Formula & Symmetry & System & Functional & Remark & Result \\
\hline
ferroelectric orthorhombic HfO$_{2}$ & - & (N$_\text{O}$ + Ta$_\text{Hf}$) complex, lowest-energy configuration for each charge state & HSE06 & not checked against measurements & change in formation energy at a hydrostatic volume change of -1.5% (charge 0) -36 meV; change in formation energy at a hydrostatic volume change of +1.5% (charge 0) 33 meV; change in formation energy at -2% biaxial strain in the (001) plane (charge 0) -85 meV; change in formation energy at +2% biaxial strain in the (001) plane (charge 0) 58 meV; change in formation energy at -1% strain under uniaxial stress along [100] (charge 0) -9 meV; change in formation energy at +1% strain under uniaxial stress along [100] (charge 0) 6 meV \\
c-In$_{2}$O$_{3}$ & - & (Mg$_\text{In}$ + W$_\text{In}$) complex, lowest-energy configuration for each charge state & HSE06 & not checked against measurements & change in formation energy at a hydrostatic volume change of -1.5% (charge +2, Fermi level at the valence band top) -94 meV; change in formation energy at a hydrostatic volume change of +1.5% (charge +2, Fermi level at the valence band top) 82 meV; change in formation energy at -2% biaxial strain in the (001) plane in the most favourable orientation (charge +2, Fermi level at the valence band top) -101 meV; change in formation energy at +2% biaxial strain in the (001) plane in the most favourable orientation (charge +2, Fermi level at the valence band top) 134 meV; change in formation energy at -1% strain under uniaxial stress along [110] in the most favourable orientation (charge +2, Fermi level at the valence band top) -19 meV; change in formation energy at +1% strain under uniaxial stress along [110] in the most favourable orientation (charge +2, Fermi level at the valence band top) 12 meV \\
wurtzite GaN & P63mc & Mn on Ga's site next to interstitial H, in its lowest form at each charge & HSE06 & not checked against measurements & change in formation energy at a hydrostatic volume change of -1.5% (charge 0) 174 meV; change in formation energy at a hydrostatic volume change of +1.5% (charge 0) -171 meV; change in formation energy at -2% biaxial strain in the (001) plane (charge 0) 345 meV; change in formation energy at +2% biaxial strain in the (001) plane (charge 0) -335 meV; change in formation energy at -1% strain under uniaxial stress along [100] in the most favourable orientation (charge 0) 56 meV; change in formation energy at +1% strain under uniaxial stress along [100] in the most favourable orientation (charge 0) -60 meV \\
4H-SiC & - & (Ga$_\text{Si}$ + H$_\text{i}$) complex, lowest-energy configuration for each charge state & HSE06 & the pair may not be bound; not checked against measurements & change in formation energy at a hydrostatic volume change of -1.5% (charge -2, Fermi level at the valence band top) 164 meV; change in formation energy at a hydrostatic volume change of +1.5% (charge -2, Fermi level at the valence band top) -162 meV; change in formation energy at -2% biaxial strain in the (001) plane (charge -2, Fermi level at the valence band top) 160 meV; change in formation energy at +2% biaxial strain in the (001) plane (charge -2, Fermi level at the valence band top) -530 meV; change in formation energy at -1% strain under uniaxial stress along [100] in the most favourable orientation (charge -2, Fermi level at the valence band top) -76 meV; change in formation energy at +1% strain under uniaxial stress along [100] in the most favourable orientation (charge -2, Fermi level at the valence band top) -146 meV \\
α-Al$_{2}$O$_{3}$ & - & (Cl$_\text{O}$ + Zr$_\text{Al}$) complex, lowest-energy configuration for each charge state & HSE06 & the spin is unsure; the supercell may bias an open shell's anisotropy; not checked against measurements & change in formation energy at a hydrostatic volume change of -1.5% (charge 0) 594 meV; change in formation energy at a hydrostatic volume change of +1.5% (charge 0) -580 meV; change in formation energy at -2% biaxial strain in the (001) plane (charge 0) 1324 meV; change in formation energy at +2% biaxial strain in the (001) plane (charge 0) -1302 meV; change in formation energy at -1% strain under uniaxial stress along [100] in the most favourable orientation (charge 0) 207 meV; change in formation energy at +1% strain under uniaxial stress along [100] in the most favourable orientation (charge 0) -250 meV \\
monoclinic Ga$_{2}$O$_{3}$ & - & (Hf$_\text{Ga}$ + N$_\text{O}$) complex, lowest-energy configuration for each charge state & HSE06 & the pair may not be bound; not checked against measurements & change in formation energy at a hydrostatic volume change of -1.5% (charge +2, Fermi level at the valence band top) 186 meV; change in formation energy at a hydrostatic volume change of +1.5% (charge +2, Fermi level at the valence band top) -184 meV; change in formation energy at -2% biaxial strain in the (001) plane (charge +2, Fermi level at the valence band top) 700 meV; change in formation energy at +2% biaxial strain in the (001) plane (charge +2, Fermi level at the valence band top) -464 meV; change in formation energy at -1% strain under uniaxial stress along [100] (charge +2, Fermi level at the valence band top) 134 meV; change in formation energy at +1% strain under uniaxial stress along [100] (charge +2, Fermi level at the valence band top) -126 meV \\
AlN & - & (Hf$_\text{Al}$ + S$_\text{N}$) complex, lowest-energy configuration for each charge state & HSE06 & not checked against measurements & change in formation energy at a hydrostatic volume change of -1.5% (charge 0) 425 meV; change in formation energy at a hydrostatic volume change of +1.5% (charge 0) -412 meV; change in formation energy at -2% biaxial strain in the (001) plane (charge 0) 863 meV; change in formation energy at +2% biaxial strain in the (001) plane (charge 0) -844 meV; change in formation energy at -1% strain under uniaxial stress along [100] in the most favourable orientation (charge 0) 149 meV; change in formation energy at +1% strain under uniaxial stress along [100] in the most favourable orientation (charge 0) -155 meV \\
rutile GeO$_{2}$ & - & (As$_\text{Ge}$ + Si$_\text{Ge}$) complex, lowest-energy configuration for each charge state & HSE06 & not checked against measurements & change in formation energy at a hydrostatic volume change of -1.5% (charge +1, Fermi level at the valence band top) -125 meV; change in formation energy at a hydrostatic volume change of +1.5% (charge +1, Fermi level at the valence band top) 115 meV; change in formation energy at -2% biaxial strain in the (001) plane (charge +1, Fermi level at the valence band top) -178 meV; change in formation energy at +2% biaxial strain in the (001) plane (charge +1, Fermi level at the valence band top) 68 meV; change in formation energy at -1% strain under uniaxial stress along [100] (charge +1, Fermi level at the valence band top) -24 meV; change in formation energy at +1% strain under uniaxial stress along [100] (charge +1, Fermi level at the valence band top) 11 meV \\
zinc-blende GaAs & F-43m & As on Ga's site next to Mg on Ga's site, in its lowest form at each charge & HSE06 & - & change in formation energy at a hydrostatic volume change of -1.5% (charge 0) 94 meV; change in formation energy at a hydrostatic volume change of +1.5% (charge 0) -92 meV; change in formation energy at -2% biaxial strain in the (001) plane in the most favourable orientation (charge 0) 122 meV; change in formation energy at +2% biaxial strain in the (001) plane in the most favourable orientation (charge 0) -162 meV; change in formation energy at -1% strain under uniaxial stress along [110] in the most favourable orientation (charge 0) 20 meV; change in formation energy at +1% strain under uniaxial stress along [110] in the most favourable orientation (charge 0) -53 meV \\
m-ZrO$_{2}$ & - & (Cl$_\text{O}$ + Ga$_\text{Zr}$) complex, lowest-energy configuration for each charge state & HSE06 & not checked against measurements & change in formation energy at a hydrostatic volume change of -1.5% (charge -2, Fermi level at the valence band top) 151 meV; change in formation energy at a hydrostatic volume change of +1.5% (charge -2, Fermi level at the valence band top) -129 meV; change in formation energy at -2% biaxial strain in the (001) plane (charge -2, Fermi level at the valence band top) 422 meV; change in formation energy at +2% biaxial strain in the (001) plane (charge -2, Fermi level at the valence band top) -417 meV; change in formation energy at -1% strain under uniaxial stress along [100] (charge -2, Fermi level at the valence band top) 42 meV; change in formation energy at +1% strain under uniaxial stress along [100] (charge -2, Fermi level at the valence band top) -54 meV \\
HfSiO4 & I41/amd & Si on Hf's site next to a vacancy of O, in its lowest form at each charge & HSE06 & not checked against measurements & change in formation energy at a hydrostatic volume change of -1.5% (charge 0) -198 meV; change in formation energy at a hydrostatic volume change of +1.5% (charge 0) 163 meV; change in formation energy at -2% biaxial strain in the (001) plane (charge 0) -682 meV; change in formation energy at +2% biaxial strain in the (001) plane (charge 0) 459 meV; change in formation energy at -1% strain under uniaxial stress along [100] in the most favourable orientation (charge 0) -227 meV; change in formation energy at +1% strain under uniaxial stress along [100] in the most favourable orientation (charge 0) 38 meV \\
Ge & - & S$_\text{Ge}$, lowest-energy configuration for each charge state & HSE06 & - & change in formation energy at a hydrostatic volume change of -1.5% (charge 0) 13 meV; change in formation energy at a hydrostatic volume change of +1.5% (charge 0) -18 meV; change in formation energy at -2% biaxial strain in the (001) plane in the most favourable orientation (charge 0) -13 meV; change in formation energy at +2% biaxial strain in the (001) plane in the most favourable orientation (charge 0) -63 meV; change in formation energy at -1% strain under uniaxial stress along [110] in the most favourable orientation (charge 0) -39 meV; change in formation energy at +1% strain under uniaxial stress along [110] in the most favourable orientation (charge 0) -55 meV \\
CuAu-I ordered InGaAs$_{2}$ & No. 115 & Re$_\text{Ga}$, ordered alloy, ground-state structure in each charge state & HSE06 & not checked against measurements & change in formation energy at a hydrostatic volume change of -1.5% (charge +1, Fermi level at the valence band top) 2 meV; change in formation energy at a hydrostatic volume change of +1.5% (charge +1, Fermi level at the valence band top) -1 meV; change in formation energy at -2% biaxial strain in the (001) plane (charge +1, Fermi level at the valence band top) 61 meV; change in formation energy at +2% biaxial strain in the (001) plane (charge +1, Fermi level at the valence band top) -23 meV; change in formation energy at -1% strain under uniaxial stress along [100] of the tetragonal cell (charge +1, Fermi level at the valence band top) 53 meV; change in formation energy at +1% strain under uniaxial stress along [100] of the tetragonal cell (charge +1, Fermi level at the valence band top) 20 meV \\